| compound | symmetry | theory | shear modulus [GPa] | Young's modulus [GPa] |
|---|---|---|---|---|
| YLu2N3 | No. 71 | r2SCAN | 145 | 342 |
| Ta3LaO9 | No. 62 | r2SCAN | 104 | 263 |
| B13C4N13 | No. 9 | r2SCAN+rVV10 | 103 | 249 |
| Sn3Zr2Y3 | No. 193 | r2SCAN | 53 | 132 |
| Na3OHTe | No. 160 | r2SCAN+rVV10 | 17 | 43 |
| Ni2Te3O8 | No. 15 | r2SCAN+U | 38 | 94 |
| Sc7YC6 | No. 146 | r2SCAN+rVV10 | 63 | 160 |
| ZrMnGe | P4/nmm | r2SCAN | 79 | 195 |
| Pb2CaO2Br2 | No. 62 | r2SCAN+rVV10 | 7 | 18 |
| NaGe30MoTe8Se24 | No. 160 | r2SCAN+rVV10 | 23 | 56 |
| TiScBiO6 | No. 79 | r2SCAN | 29 | 79 |
| InNaGeSe4 | No. 62 | r2SCAN+rVV10 | 13 | 34 |